First-principles data

## Ho(C5H5)3 (solid), molecules joined by long bonds, space group P21/c, 8 formula units per primitive cell
rev-vdW-DF2 results
mean Ho-C bond length: 2.704 Å
shortest intermolecular C-H contact: 2.43 Å
shortest intermolecular H-H contact: 2.05 Å
shortest intermolecular C-C contact: 3.22 Å
shortest intermolecular Ho-C contact: 2.90 Å